Simulation summary

Calculations on Ga2PAs (Cmm2) with DFT (PBEsol) yield a maximum distance from As to its first-shell neighbors of 2.446 Å. Calculations on hexagonal diamond elemental tin (#194) with MACE-MPA-0 (machine-learned potential) yield a lowest q = 0 optical phonon frequency ν_opt (minus sign if imaginary) of 38.47 cm-1. Calculations on Hf3W3Sb2 (#155) (in the unit cell of Ti3W3Sb2) with DFT (PBEsol) yield a theoretical VBM–CBM gap of 0.00 eV. With DFT (PBEsol), we obtain for InAlSb2 (#156) (remark: doubtful: the gap is so narrow that the bands may be inverted) a CBM effective mass of 0.03 m_e. Calculations on AgCu2Al (#216) with WC yield an average volume per atom of 13.6 Å³/atom. Calculations on KLaTi2O6 (#123) (shear strain of +1.2% between the [100] and [001] directions) with DFT-LDA yield a CBM effective mass of 0.54 m_e. Calculations on Al2TaNbO8 (#82) with SevenNet-l3i5 (machine-learned potential) yield a Voigt–Reuss–Hill shear modulus of 49.60 GPa, a VRH Young's modulus of 138.4 GPa, a Poisson's ratio from the Hill-averaged bulk and shear moduli of 0.396, a polycrystalline P-wave velocity of 6.724 km/s, an aggregate shear-wave velocity VS of 2.795 km/s and a θD from elastic constants of 437.9 K. With DFT (r2SCAN), we obtain for Cr3NiBi4 (#164) a heat of formation of 0.10 eV atom⁻¹. With MACE-MPA-0 (machine-learned potential), we obtain for SiGe (#25) a compression modulus of 78 GPa. Calculations on yttrium mononitride (#187) with PET-MAD-S 1.6 (machine-learned potential) yield a heat of formation of -1.52 eV atom⁻¹. In the lab, YN (cubic, Fm-3m) shows a formation enthalpy of -299.2 kJ/mol (298 K). Calculations on PbSnS2 (#99) with HSE06@PBE yield a theoretical minimum vertical band gap of 0.994 eV. Calculations on stannic chloride (#13) (+1.6% (001) biaxial strain) with SevenNet-l3i5+D3(BJ) (machine-learned potential) yield an E_strain of 0.905 meV atom⁻¹ and an average in-plane normal stress (+ tensile, − compressive) of 0.315 GPa. Calculations on CsLiSnN2 (#115) (+0.5% (001) biaxial strain) with DFT (r2SCAN) (remark: doubtful) yield a harmonic mean of the directional hole effective masses of 1.583 m_e. Calculations on CdZn2Se3 (#156) with PBE+D3(BJ) yield a theoretical VBM–CBM gap of 0.69 eV. With DFT (PBE), we obtain for a 2D sheet of HfPt2SSe5 a cell length a of 3.728 Å, a b lattice parameter of 18.69 Å, an average nearest-neighbor distance ⟨dNN⟩ of 2.523 Å, a distance between the outermost atomic planes of 3.200 Å, a d_min(Hf–first shell) of 2.523 Å and a maximum distance from Hf to its first-shell neighbors of 2.761 Å. Calculations on HfSnO4 (Cmmm) with DFT (PBE) yield a cell length a of 6.853 Å, a b lattice parameter of 6.903 Å, a cell length c of 3.226 Å, a calculated density of 7.861 g/cm³ and an average nearest-neighbor distance ⟨dNN⟩ of 2.093 Å. Calculations on CoAl5 (#10) (+2% (001) biaxial strain) with PET-OMat-S (machine-learned potential) yield an average volume per atom of 15.0 Å³/atom. Calculations on Al4PAs2Sb (R3m) with MACE-MPA-0 (machine-learned potential) yield a Voigt–Reuss–Hill shear modulus of 33.13 GPa, a VRH Young's modulus of 86.72 GPa, a C11 of 124.7 GPa, a C12 of 52.34 GPa, a C13 of 47.49 GPa and a C33 of 135.6 GPa. Calculations on CoAgCuPd (#156) (+0.8% (0001) biaxial strain) with DFT (PBEsol) yield an average volume per atom of 14.9 Å³/atom. Calculations on Ca2ZrTiO6 (P4/mmm) with MACE-MPA-0 (machine-learned potential) (remark: without LO-TO splitting) yield a highest optical phonon frequency at Γ of 811 cm-1. With HSE06@PBE, we obtain for a 2D sheet of SbNbC2 (uniaxial strain of +2.4% in the sheet plane, transverse to the shortest primitive vector, no Poisson relaxation) a theoretical minimum vertical band gap of 2.305 eV. With DFT (PBE), we obtain for SnGeO4 (#119) (+1.2% [001] uniaxial strain) a lowest q = 0 optical phonon frequency ν_opt (minus sign if imaginary) of 134.4 cm-1. Calculations on a 2D sheet of BiSbSe3 (under an in-plane biaxial strain of +2.25%) with DFT (PBEsol) yield a lowest q = 0 optical phonon frequency ν_opt (minus sign if imaginary) of 45.49 cm-1. Calculations on Mg3Zn2O5 (#166) (+3% [0001] uniaxial strain) with DFT (PBE) yield a harmonic mean of the directional hole effective masses of 1.177 m_e, an E_strain of 7.434 meV atom⁻¹ and a σ (uniaxial, tension positive) of 8.341 GPa.